Computed values

With TPSSh, we obtain for Ag6CdHg2Sn3S6Se6 (P1) (remark: doubtful: it includes the strain energy of another functional's geometry) an energy of mixing from Ag2HgSnS2Se2 and Ag2CdSnS2Se2 in the P1 structure of 0.154 meV/atom.